Within HSE06 on r2SCAN geometries, an O atom (bonded to 3 In and 1 Zn at 1.98 to 2.44 Å) in non-crystalline In–Ga–Zn oxide with [In]:[Ga]:[Zn] = 3:1:1 (undefected host, quenched structure no. 3) (remark: such values missed their lab check; a learned potential made the glass) is found to have a quadrupole coupling C_Q of ¹⁷O of 1.86 MHz.
An O atom (bonded to 1 In and 3 Zn; 3.69 Å from the defect) at an O vacancy holding one H (charge -1; as H on metal; the missing O was bonded to 2 In and 2 Zn; nearest metals In at 1.6 Å, In at 1.9 Å, In at 2.5 Å, Zn at 2.5 Å and Zn at 2.8 Å) in non-crystalline In–Ga–Zn oxide with [In]:[Ga]:[Zn] = 5:1:6 was studied in HSE06 on r2SCAN geometries (remark: such values missed their lab check; a learned potential made the glass; it may ionize in a larger cell; metals trap two of the electrons, and in HSE06 such forms are almost never as stable as charge +1; includes a lasting rearrangement of the glass; the sign means little, as η is near 1), where its quadrupole coupling C_Q of ¹⁷O equals 2.00 MHz.
Within r2SCAN with semicore states, an O atom (bonded to 1 In and 3 Zn at 1.92 to 2.07 Å) in non-crystalline In–Ga–Zn oxide with [In]:[Ga]:[Zn] = 2:1:2 (undefected host, quenched structure no. 1) (remark: such values missed their lab check; a learned potential made the glass; the sign means little, as η is near 1) is found to have a quadrupole coupling C_Q of ¹⁷O of -1.51 MHz.
An O atom (neighbours Ga at 1.83 Å (which has 4 O), Ga at 1.92 Å (4 O), In at 2.12 Å (5 O); 3.94 Å from the defect) at an O vacancy (charge +2; the missing O was bonded to 1 In and 2 Ga; nearest metals Ga at 1.7 Å, Ga at 1.8 Å, In at 2.1 Å, Ga at 3.0 Å and Ga at 3.2 Å) in indium gallium oxide (amorphous, 1 In per 1 Ga) was studied in DFT (r2SCAN) (remark: such values missed their lab check; a learned potential made the glass), where its quadrupole coupling C_Q of ¹⁷O equals 5.46 MHz and its field-gradient asymmetry η equals 0.41.
An O atom (bonded to 2 In and 2 Zn; 3.00 Å from the defect) at an O vacancy holding two H (charge +2; as one H on metal and a hydroxyl; the missing O was bonded to 1 In, 1 Ga and 2 Zn; nearest metals In at 2.0 Å, Zn at 2.2 Å, Zn at 2.4 Å, Ga at 2.6 Å and Zn at 3.5 Å) in non-crystalline In–Ga–Zn oxide with [In]:[Ga]:[Zn] = 1:1:2 was studied in LAK on r2SCAN geometries (remark: such values missed their lab check; a learned potential made the glass; includes a lasting rearrangement of the glass), where its quadrupole coupling C_Q of ¹⁷O equals 1.11 MHz.
An O atom (bonded to 2 Ga and 1 Zn at 1.84 to 1.95 Å) in amorphous InGaZnO4 (defect-free, quenched sample 1) was studied in DFT (r2SCAN) (remark: such values missed their lab check; a learned potential made the glass), where its quadrupole coupling C_Q of ¹⁷O equals 5.11 MHz and its field-gradient asymmetry η equals 0.13.
An O atom (bonded to 3 In and 1 Ga; 3.67 Å from the defect) at an O vacancy holding two H (charge 0; as two H on metals; the missing O was bonded to 2 In and 2 Zn; nearest metals Zn at 2.0 Å, In at 2.1 Å, In at 2.2 Å, Zn at 2.5 Å and Zn at 3.4 Å) in non-crystalline In–Ga–Zn oxide with [In]:[Ga]:[Zn] = 2:1:1 was studied in LAK on r2SCAN geometries (remark: such values missed their lab check; a learned potential made the glass), where its quadrupole coupling C_Q of ¹⁷O equals 3.19 MHz.
An O atom (bonded to 3 In at 2.11 to 2.19 Å) in amorphous In-Ga-Zn oxide (In:Ga:Zn = 5:1:3) (defect-free, quenched sample 3) was studied in r2SCAN with semicore states (remark: such values missed their lab check; a learned potential made the glass; the sign means little, as η is near 1), where its quadrupole coupling C_Q of ¹⁷O equals -3.12 MHz.